β-SO3, substitutional Pt impurity at the S site, dopant: Pt, 12.5% by mTASK -> M_tot per cell 1.997 Bohr magnetons, largest single-site spin moment (m_max) 0.642 Bohr magnetons
SrHgO2 (space group R-3m), neutral Hg vacancy, 28-atom cell by DFT (PBEsol) -> M_tot per cell 2 Bohr magnetons, largest single-site spin moment (m_max) 0.655 Bohr magnetons
NaCl-type MgSe, substitutional Co impurity at the Mg site, 1 of 27 replaced by TM (remark: doubtful: the moment doesn't fit the electron count, so bands are partly filled on this k-mesh) -> M_tot per cell 2.834 Bohr magnetons, largest single-site spin moment (m_max) 2.319 Bohr magnetons
Sr3MoO6 (space group No. 148), neutral Sr self-interstitial, simulation box of 40 atoms by AM05 -> M_tot per cell 2 Bohr magnetons, largest single-site spin moment (m_max) 0.630 Bohr magnetons
NaHgPO4 (space group Cmcm), As substituting for O (site 2 of 2), 1 in 16 by GAM -> M_tot per cell 1 Bohr magnetons, largest single-site spin moment (m_max) 0.394 Bohr magnetons
Rb2ZnAsH (space group P21/m), neutral H vacancy, 30-atom cell by DFT (PBEsol) -> M_tot per cell 1 Bohr magnetons, largest single-site spin moment (m_max) 0.078 Bohr magnetons
K3PtH5 (space group P4/mbm), In substituting for Pt, 1 in 4 by DFT (PBEsol) -> M_tot per cell 0.996 Bohr magnetons, largest single-site spin moment (m_max) 0.011 Bohr magnetons
Li5NBr2 (space group Immm), neutral Br interstitial, 40-atom cell by rMGGAC -> M_tot per cell 1 Bohr magnetons, largest single-site spin moment (m_max) 0.600 Bohr magnetons
PbZnS2 (space group No. 156), neutral Pb vacancy (4-fold site), simulation box of 32 atoms by rVV10 (remark: doubtful) -> M_tot per cell 0.444 Bohr magnetons, largest single-site spin moment (m_max) 0.131 Bohr magnetons
Ba3Rh2O7 (space group No. 139), neutral O vacancy (site 2 of 3), simulation box of 24 atoms by HSEsol -> M_tot per cell 4.011 Bohr magnetons, largest single-site spin moment (m_max) 1.097 Bohr magnetons
Ge4Si3C3 (space group No. 8), neutral Ge vacancy (next to 1 C), simulation box of 30 atoms by DFT (PBEsol) (remark: doubtful) -> M_tot per cell 0.221 Bohr magnetons, largest single-site spin moment (m_max) 0.034 Bohr magnetons
Mg2Zn5Te7 (space group No. 44), neutral Mg vacancy, simulation box of 28 atoms by r2SCAN+D3(BJ)-ATM (remark: doubtful) -> M_tot per cell 0.148 Bohr magnetons, largest single-site spin moment (m_max) 0.050 Bohr magnetons
PbGe2Br6, neutral Br vacancy (next to 2 Ge and 1 Pb) in a sheet, simulation box of 27 atoms by DFT (PBEsol) (remark: doubtful) -> M_tot per cell 0.500 Bohr magnetons, largest single-site spin moment (m_max) 0.091 Bohr magnetons
MgAu2F8 (space group No. 14), substitutional Ga impurity at the Mg site, 1 of 4 replaced by HISS -> M_tot per cell 1 Bohr magnetons
PdCl2, neutral antisite Pd on the Cl sublattice in a sheet, simulation box of 36 atoms by DFT (PBEsol) -> M_tot per cell 1 Bohr magnetons, largest single-site spin moment (m_max) 0.301 Bohr magnetons
MgBe2Te3 (space group No. 9), substitutional B impurity at the Be site (site 1 of 2), 1 of 12 replaced by DD-RSH-CAM (remark: doubtful) -> M_tot per cell 0.500 Bohr magnetons, largest single-site spin moment (m_max) 0.147 Bohr magnetons
K2NiBr5 (space group No. 107), substitutional Te impurity at the Br site (5-fold site), 1 of 20 replaced by PBEsol+U (remark: doubtful: the moment doesn't fit the electron count, so bands are partly filled on this k-mesh) -> M_tot per cell 3.457 Bohr magnetons, largest single-site spin moment (m_max) 1.257 Bohr magnetons
wurtzite ZnS (space group P63mc), Ni substituting for Zn, 1 in 18 by DD-RSH-CAM -> M_tot per cell 2 Bohr magnetons, largest single-site spin moment (m_max) 1.772 Bohr magnetons
NaLaTi2O6 (space group No. 146), neutral antisite Ti on the La sublattice, simulation box of 40 atoms by vdW-DF-cx -> M_tot per cell 1 Bohr magnetons, largest single-site spin moment (m_max) 0.552 Bohr magnetons
ordered MoS1.25Se0.75 (space group No. 156), substitutional Sb impurity at the S site (site 1 of 5), dopant: Sb, 6.67% by r2SCAN+D3(BJ) (remark: doubtful) -> M_tot per cell 0.495 Bohr magnetons, largest single-site spin moment (m_max) 0.085 Bohr magnetons
Ba2LaRuO6 (space group R-3), Zn substituting for Ru, 1 in 4 by r2SCAN meta-GGA (remark: not the ground state; doubtful) -> M_tot per cell 8.074 Bohr magnetons
NaMg2AlS4 (space group No. 121), neutral antisite Mg on the Al sublattice, simulation box of 64 atoms by DFT (PBEsol) -> M_tot per cell 1 Bohr magnetons, largest single-site spin moment (m_max) 0.119 Bohr magnetons
Al3B2P3As2 (space group No. 160), neutral Al vacancy (next to 4 P), simulation box of 70 atoms by TASK (remark: doubtful: the moment doesn't fit the electron count, so bands are partly filled on this k-mesh) -> M_tot per cell 0.542 Bohr magnetons, largest single-site spin moment (m_max) 0.068 Bohr magnetons
cubic AlN (space group No. 216), substitutional Ru impurity at the Al site, dopant: Ru, 6.25% by r2SCAN meta-GGA (remark: doubtful: the run may have ended in a false, metastable or unconverged electronic or spin state) -> M_tot per cell 5 Bohr magnetons, largest single-site spin moment (m_max) 2.708 Bohr magnetons
Sr3ZrFe2O9 (space group No. 164), substitutional Mn impurity at the Fe site, 1 of 6 replaced by HSE12s -> M_tot per cell 23 Bohr magnetons, largest single-site spin moment (m_max) 4.057 Bohr magnetons
CsTlBr2 (space group No. 166), neutral Cs vacancy, simulation box of 28 atoms by r2SCAN+rVV10 -> M_tot per cell 0.962 Bohr magnetons, largest single-site spin moment (m_max) 0.075 Bohr magnetons
orthorhombic SiS2, substitutional Bi impurity at the Si site, 1 of 16 replaced by BEEF-vdW -> M_tot per cell 1.002 Bohr magnetons, largest single-site spin moment (m_max) 0.250 Bohr magnetons
ZrV2Te6, Bi substituting for Te (next to 2 V and 1 Zr) in a sheet, 1 in 18 by r2SCAN meta-GGA (remark: doubtful) -> M_tot per cell 10.2 Bohr magnetons
Sc3IrO6 (space group No. 148), substitutional Ca impurity at the Sc site, 1 of 12 replaced by DFT (PBEsol) -> M_tot per cell 1 Bohr magnetons, largest single-site spin moment (m_max) 0.166 Bohr magnetons
Mn3O4 (space group No. 88), neutral Mn vacancy (site 2 of 2), simulation box of 28 atoms by r2SCAN meta-GGA -> M_tot per cell 5 Bohr magnetons, largest single-site spin moment (m_max) 4.379 Bohr magnetons
fergusonite GdNbO4, substitutional H impurity at the O site (4-fold site), dopant: H, 6.25% by r2SCAN meta-GGA -> M_tot per cell 29 Bohr magnetons, largest single-site spin moment (m_max) 6.934 Bohr magnetons
HfV2O7 (space group Pa-3), Ag substituting for V, 1 in 8 by r2SCAN+D3(BJ)-ATM -> M_tot per cell 2 Bohr magnetons, largest single-site spin moment (m_max) 0.835 Bohr magnetons